rock-salt magnesium oxide (100) on monoclinic hafnium triselenide (001)
functional: r²SCAN+rVV10
work of separation W$_{sep}$: 0.339 J/m2
minimum interfacial distance: 3.20 Å
interface dipole barrier: -0.0697 eV

α-Mg$_{3}$Sb$_{2}$(0001) on silicon carbide (110) [F-43m]
functional: r²SCAN+rVV10
work of separation W$_{sep}$: 1.76 J/m2
minimum interfacial distance: 2.11 Å
interface dipole barrier: -2.69 eV

2D heterostructure cadmium iodide/tin disulfide
functional: HSE06 with r²SCAN's spin-orbit shift
calculated energy gap of SnS$_{2}$: 2.46 eV
calculated energy gap of CdI$_{2}$: 3.12 eV

junction between CdTe$_{0.0625}$S$_{0.9375}$ and Cd$_{0.1875}$Mg$_{0.8125}$S$_{0.75}$Te$_{0.25}$, strained to Cd$_{0.8125}$Mg$_{0.1875}$S (001)
functional: HSE06+SOC
conduction band lineup (Cd0.1875Mg0.8125S0.75Te0.25 measured from CdTe0.0625S0.9375): 1.06 eV
valence band lineup (CdTe0.0625S0.9375 measured from Cd0.1875Mg0.8125S0.75Te0.25): -0.189 eV
calculated energy gap of CdTe0.0625S0.9375: 1.76 eV
calculated energy gap of Cd$_{0.1875}$Mg$_{0.8125}$S$_{0.75}$Te$_{0.25}$: 2.64 eV